Simulation summary

PBEsol run on MgSc2O (R-3m) finished: density of states within about 0.2 eV of the Fermi energy = 0.602 states/eV per atom, ⟨v_F⟩ = 2.594 10⁵ m/s, shear modulus (VRH average) = 42.28 GPa, E_VRH = 107.9 GPa, elastic stiffness coefficient c11 = 179.8 GPa, elastic stiffness coefficient c12 = 33.48 GPa
PBEsol run on Co3Cu (P4/mmm) finished: net magnetic moment μ = 1.19 Bohr magnetons per atom
HSE06 run on trigonal MoCdInF6 (P312) (remark: without LO-TO splitting) finished: highest-frequency Γ mode without LO–TO splitting = 492 cm-1
r2SCAN+SOC run on orthorhombic SrMgLa2 (Pmm2) finished: enthalpy of formation = 0.04 eV/atom
LDA run on tetragonal AgHg2GaTe4 (I-42m) finished: lowest zone-center optical phonon frequency (negative if imaginary) = 18.41 cm-1
PBEsol run on monoclinic GeZr2O6 (Cm), fixed HfZr2O6 cell finished: lowest zone-center optical phonon frequency (negative if imaginary) = -106.5 cm-1, direction-averaged optical dielectric constant = 4.814, long-wavelength index of refraction (isotropic average) = 2.194
PBEsol run on orthorhombic Al3As2N (Cmc21) finished: longitudinal wave speed c_L in a polycrystal = 6.622 km/s, transverse elastic wave velocity in the polycrystal = 3.620 km/s, Debye temperature Θ_D from the average sound velocity = 462.1 K
r2SCAN run on rock-salt strontium oxide (Fm-3m), +1% uniaxial strain parallel to [110] finished: theoretical E_gap = 3.73 eV [experiment: unstrained SrO (Fm-3m): band gap 5.8 eV]
r2SCAN run on trigonal CsAgSeF6 (P312) finished: mean atomic volume = 21.4 A^3/atom
PBEsol run on tetragonal HfTiNbAu (P4mm) finished: enthalpy of formation = -0.29 eV/atom
PET-MAD-S 1.6 (machine-learned potential) run on In6AlN7 (I-4m2) (remark: without LO-TO splitting) finished: highest-frequency Γ mode without LO–TO splitting = 656 cm-1
HSE06 run on monoclinic SnPbGe4S2Te4 (Cm) (remark: without LO-TO splitting) finished: highest-frequency Γ mode without LO–TO splitting = 220 cm-1
OFR2 run on orthorhombic Sc2Ru2Al (Immm), biaxial ε_∥ = +1.6%, (001) plane finished: density of states within about 0.2 eV of the Fermi energy = 0.630 states/eV per atom
evGW0@PBEsol run on ScGa2Al2N5 (R3m) finished: theoretical smallest valence-to-conduction band gap at the same k-point = 3.862 eV
PBEsol+DMFT run on monoclinic PdAlTe4 (C2/m), biaxial ε_∥ = -0.8%, (001) plane finished: largest screened d-shell local moment in the paramagnetic phase = 0.000 μ_B, largest equal-time local magnetic moment of any d shell = 0.821 μ_B, mass enhancement m*/m = 1.005
PBEsol run on cubic AuZnGe (F-43m) finished: incompressibility = 100 GPa